Compound & Symmetry & Case & Theory & Isotropic average of the lattice thermal conductivity κl at 300 K from MLP-based BTE calculations [W/m·K] & Lattice thermal conductivity along the most conductive direction at 300 K from the Boltzmann transport equation with a machine-learned potential [W/m·K] & κL along the lowest-κ direction at 300 K (MLIP, BTE) [W/m·K] & κph anisotropy ratio (max/min, 300 K, MLFF + BTE) & Average isotopically pure lattice thermal conductivity at 300 K (BTE, machine-learning potential) [W/m·K] & Mode-averaged relative phonon linewidth ⟨Γ/ω⟩ (MLFF + BTE, 300 K) [%] \\
\hline
tetragonal Th₂O₃Te & P4/nmm & temperature: 300 & Boltzmann equation in PET-MAD (on a structure that the potential relaxed and DFT didn't) & 6.00 & 8.50 & 1.10 & 7.48 & 6.10 & 1.8 \\
K2O2 & Cmce & temperature: 300 & Boltzmann equation in PET-MAD, on a structure that the potential relaxed and DFT didn't & 3.24 & 3.39 & 2.98 & 1.14 & 3.25 & 5.2 \\